Simulation summary

## amorphous SiO2 with 4.1 OH per 100 Å² of surface, reaction O-H* + RuO4 → O-RuO3(OH)* at a full inhibitor layer of trimethoxy(propyl)silane (bound by Si(nPr)(OMe)3 + H* → SiC5H13O2* + CH4O; 2.8 per nm²), A = 1.45 nm² per cell
r2SCAN+rVV10 results
remark: an unconfirmed saddle; one patch of a glass that a learned potential made; the slab has a lower form
reacting H-O distance at the transition state (shorter of two): 1.12 Å
reacting H-O distance at the transition state (longer of two): 1.31 Å
reacting Ru-O distance at the transition state: 2.29 Å